Computed values

tetragonal AgCuHgSnSe$_{4}$ (I-4); r2SCAN+rVV10; mean Bader basin volume (Ag): 23.3 Å³; mean Bader basin volume (Cu): 15.5 Å³; mean Bader basin volume (Hg): 26.6 Å³; mean Bader basin volume (Sn): 22.2 Å³; mean Bader basin volume (Se): 29.9 Å³
tetragonal NiPtCu$_{6}$ (P4/mmm); r²SCAN; mean Bader basin volume (Ni): 11.5 Å³; mean Bader basin volume (Pt): 17.5 Å³; mean Bader basin volume (Cu): 10.9 Å³
triclinic Li$_{2}$MnCrF$_{6}$ (P1); r2SCAN+U; hole mass (at 27° from the normal to the ac plane): 6.4 m_e; hole mass (at 16° from c): 22 m_e
Ba2TaMoN5 (Cmc21); r²SCAN; elastic constant (C44): 44.1 GPa; elastic constant (C55): 35.8 GPa; elastic constant (C66): 48.5 GPa
orthorhombic ordered RuI$_{2.5}$Br$_{0.5}$ (Amm2); r2SCAN+rVV10; reflectance (450 nm): 28 %; reflectance (550 nm): 34 %; reflectance (633 nm): 31 %; reflectance (650 nm): 31 %
Rb2LaYS4 (P2/m); r2SCAN+rVV10 shifted to the HSE06 gap; refractive index at long wavelengths: 2.13; electronic permittivity: 4.54; refractive index at 589 nm: 2.23; birefringence at long wavelengths: 0.095; birefringence at 589 nm: 0.119; Abbe number: 15
Na3BiO(OH)4·2H2O (P-1); r2SCAN+rVV10; elastic constant (C24): 0.4 GPa; elastic constant (C25): 0.2 GPa; elastic constant (C26): -4.4 GPa; elastic constant (C34): 2.4 GPa; elastic constant (C35): -3.0 GPa; elastic constant (C36): -2.6 GPa
tetragonal Sc$_{2}$VPd$_{9}$ (P4/mmm); r²SCAN; formation energy: -0.68 eV/atom